Simulation summary

With HSE06 hybrid DFT, we obtain for tetragonal Sn2GeO6 (P-421m, tetragonal) a calculated band gap of 2.8 eV. With r2SCAN+rVV10, we obtain for HfV2MoO10 (Pc) a calculated band gap of 2.5 eV. Calculations on orthorhombic ZrSn3O8 (P21212, orthorhombic) with HSE06 hybrid DFT yield a calculated band gap of 4.1 eV. With HSE06 hybrid DFT, we obtain for Ba3Lu(AsO4)3 (R3c) a calculated band gap of 5.6 eV.